We ran DFT-PBEsol on CsGaSe2 (space group C2/c) (at 0.5 GPa) and found that its atomic volume is 32.1 Å³/atom.
We ran DFT (r2SCAN) on CaZn2Ge2 (space group #12) (on the lattice of SrZn2Ge2) (remark: doubtful) and found that its intrinsic resistivity at 300 K is 63.4 uOhm cm.
When half-Heusler LiMgP is calculated with DFT (r2SCAN), the atomic volume is 17.8 Å³/atom.
When Al3C (space group #166) is calculated with DFT (r2SCAN), the density of states N(E) averaged over approximately E_F ± 0.2 eV is 0.228 states/eV per atom, the mean Fermi velocity ⟨v_F⟩ is 9.173 10⁵ m/s, the directionally averaged bare plasma frequency is 6.904 eV, the intraband plasma energy for polarisation parallel to the basal plane is 7.543 eV, the c-axis Drude plasma frequency is 5.402 eV and the (ρλ)_avg over directions is 11.17 10⁻¹⁶ Ω m².
When Pb3CdSTe3 (space group #160) is calculated with HLE17 (remark: doubtful), the electron effective mass is 0.26 mₑ.
We ran DFT-PBEsol on ordered LuTa0.5Nb0.5Se4 (space group #5) and found that its formation energy per atom is -1.04 eV/atom.
We ran PET-MAD-S 1.6 (machine-learned potential) on Y4CSeS2 (space group #10) and found that its G_VRH is 60.27 GPa, its aggregate Young's modulus Y (VRH) is 146.2 GPa, its Poisson's ratio from the Hill-averaged bulk and shear moduli is 0.213, its polycrystalline longitudinal sound velocity is 5.712 km s⁻¹, its isotropic aggregate V_S is 3.450 km s⁻¹ and its Debye temperature from elastic constants is 412.0 K.
When YZr2Rh3 (space group #123) is calculated with DFT (LDA), the atomic volume is 17.6 Å³/atom.
When Nb2Ni (space group #140) (+0.8% biaxial strain in the (100) plane) is calculated with DFT (r2SCAN), the density of states N(E) averaged over approximately E_F ± 0.2 eV is 1.108 states/eV per atom, the elastic strain energy is 1.727 meV per atom and the half-trace of the in-plane stress tensor (compression negative) is 2.194 GPa.
We ran DFT-PBEsol on calcium thioaluminate (space group #66) and found that its static dielectric constant is 10.2.
We ran DFT-PBEsol on Mg3Zr2 (space group #166) (+2% biaxial strain in the (0001) plane) and found that its density of states N(E) averaged over approximately E_F ± 0.2 eV is 0.723 states/eV per atom, its elastic strain energy is 5.933 meV per atom and its half-trace of the in-plane stress tensor (compression negative) is 2.210 GPa.
We ran hybrid DFT (HSE06) on AgBi3O6 (space group #10) and found that its atomic volume is 15.4 Å³/atom.